{"compound": "low-density amorphous InGaZnO4 (4.75 g/cm³)", "system": "6 O atoms (those within 4 Å of the defect) at interstitial H (charge -1; as H on metal; nearest metals Ga at 1.5 Å, Ga at 3.6 Å, Ga at 3.6 Å and Zn at 3.9 Å)", "method": "r²SCAN", "remark": "not checked against measurements; a learned potential made the glass; usually not the lowest form at this charge; without the cell's charged background, about 0.2 eV higher per unit of positive charge", "average initial-state O 1s core-level binding energy shift relative to the same atoms in the defect-free structure [eV]": -0.24}